{"compound": "reaction MoO2Br2(g) + SiHCl3(g) → MoO2(SiCl3)Br(g) + HBr(g)", "method": "transition-state theory with Eckart tunneling on PW6B95-D3(BJ)//ωB97X-D3(BJ)", "remark": "not checked against measurements", "log10 of the high-pressure-limit rate constant (cm³ molecule⁻¹ s⁻¹) at 100 °C": -37.9, "log10 of the high-pressure-limit rate constant (cm³ molecule⁻¹ s⁻¹) at 200 °C": -33.0, "log10 of the high-pressure-limit rate constant (cm³ molecule⁻¹ s⁻¹) at 300 °C": -29.7, "log10 of the high-pressure-limit rate constant (cm³ molecule⁻¹ s⁻¹) at 400 °C": -27.4}
{"compound": "wurtzite GaN containing 8.33 at.% yttrium relative to total cations", "system": "(0001) film at +2% biaxial strain, one quasi-random Ga44Y4N48 cell", "method": "r²SCAN+rVV10", "average Z*_Born(Ga) for directions perpendicular to c [e]": 2.68, "average Born effective charge of Ga along the c axis [e]": 2.78, "average Z*_Born(Y) for directions perpendicular to c [e]": 3.16, "average Born effective charge of Y along the c axis [e]": 3.57, "average Z*_Born(N) for directions perpendicular to c [e]": -2.72, "average Born effective charge of N along the c axis [e]": -2.85}
{"compound": "gas-phase dissociation GaMe2(OMe)⁻ → GaMe(OMe)⁻ + CH3", "method": "ωB97M-V//ωB97X-D3(BJ)", "remark": "not checked against measurements; the ion is at best metastable", "reaction energy for dissociation at 0 K [eV]": 1.69}
{"compound": "bare Mo(110) slab", "system": "C atom (in CH3N; bonded to 3 H and N) of the adsorbed product of the step NMe2* → NMe* + CH3* (earlier: NMe2 is adsorbed alone), coverage 0.89 per nm²", "method": "RPBE ΔSCF on r²SCAN+rVV10 geometries", "remark": "its lab check passed, but had no case like this; the product may have lower forms", "C 1s core-level binding energy relative to EF (calibrated against one experimental peak) [eV]": 285.27}
{"compound": "clean iridium (111) surface", "system": "reaction Hf(NMe2)4 → Hf(NMe2)3* + NMe2* (dissociative adsorption), 1.02 nm² cell", "method": "r²SCAN+rVV10", "remark": "this method missed its lab check on barriers; a higher saddle may lie on the way; crowded by its periodic images; the saddle covers only a later part of the step", "activation energy from the adsorbed state [eV]": 0.69, "ETS relative to separated reactants [eV]": -3.42, "reverse barrier [eV]": 0.15}
{"compound": "perovskite GdScO3", "system": "(001) film at 0% biaxial strain, space group P21/m, pseudocubic axes a ≤ b", "method": "LDA", "remark": "the same calculation in r2SCAN+rVV10 missed its lab check; functionals give different space groups; r2SCAN+rVV10 missed a lab check of how strain shifts anatase's soft mode", "ω_soft (E ∥ a) [cm^-1]": 174, "polar soft-mode frequency ωSM along b [cm^-1]": 137, "frequency of the soft mode polarized along c [cm^-1]": 174, "soft-mode fraction of the ionic dielectric constant along a": 0.28, "soft-mode fraction of the ionic dielectric tensor component ε_ion,bb": 0.59, "soft-mode fraction of the ionic dielectric constant along c": 0.28}
{"compound": "rutile-type TiO2 with 1 substitutional Ca on the Ti sublattice and 1 vacancy on the O sublattice per 16-formula-unit cell", "system": "lowest arrangement found, stress-free, space group Fmm2", "method": "HSE06 on r²SCAN+rVV10 geometries", "remark": "not checked against measurements; the rutile cell can't hold a distortion that may lower it", "calculated energy band gap [eV]": 3.58}
{"compound": "clean C54 TiSi2(001) surface", "system": "surface Ti atom (bonded to 7 Si, and to N of the adsorbate; 0.2 Å above the adsorbate-free surface's top heavy atom) beside intact adsorbed SiMe3(NMe2), coverage 0.64 per nm²", "method": "r²SCAN ΔSCF on r²SCAN+rVV10 geometries", "remark": "its lab check passed, but had no case like this; the thin slab distorts; the surface is metastable, as it has a lower form; its calibration, in a metal, may not carry over; a bond of the surface opens", "Ti 2p3/2 core-level binding energy relative to EF (calibrated against one experimental peak) [eV]": 454.14}